Calculated properties

We ran r2SCAN ΔSCF on r2SCAN+rVV10 geometries on a Cl atom (bonded to 4 Cu of the surface) of adsorbed atomic Cl on clean Cu(100) surface (coverage 0.99 per nm²) (remark: not checked against measurements) and found that its ΔBE(Cl 2p3/2) vs. Cl bonded to H in HCl(g) (adsorbate-free surface work function Φ added) is -4.11 eV, its Cl 2p3/2 BE shift, initial-state part (adsorbate-free surface WF added, reference: Cl bonded to H in gas-phase HCl) is 0.29 eV and its electronic relaxation part of the work-function-corrected chlorine 2p3/2 XPS shift vs. Cl attached to H in HCl vapour (Φ of the adsorbate-free surface added) is -4.40 eV.
We ran HSE06 ΔSCF on r2SCAN+rVV10 geometries on a Cl atom (in Cl3Ti; bonded to Ti; one of 2 alike) of the adsorbed product of the step O-H* + TiCl4 → O-TiCl3* + HCl on hydroxylated β-Ga2O3(010) surface with 5.8 terminal and 5.8 bridging OH groups per nm² (coverage 0.73 per nm²) (remark: not checked against measurements; the product may have lower forms) and found that its Cl 2p3/2 core-level shift (CLS) from the line of Cl bound to Ti in gas-phase TiCl4 is -2.41 eV.
We ran HSE06 ΔSCF on r2SCAN+rVV10 geometries on a Cl atom (bonded to Hf; Cl-Hf 2.32 Å) of intact adsorbed HfCl4 on adsorbate-free 4H-SiC(11-20) surface (coverage 0.93 per nm²) (remark: not checked against measurements) and found that its Cl 2p3/2 core-level shift (CLS) from the line of Cl bound to Hf in gas-phase HfCl4 is -1.35 eV.
We ran PBEsol ΔSCF on r2SCAN+rVV10 geometries on a Cl atom (bonded to Si, and to Ti of the surface; one of 2 alike) of intact adsorbed SiHCl3 on bare (101) surface of anatase TiO2 (coverage 0.86 per nm²) (remark: not checked against measurements; at best metastable, as a reacted form is lower) and found that its Cl 2p3/2 core-level shift (CLS) from the line of Cl bound to Si in gas-phase SiHCl3 is -0.69 eV.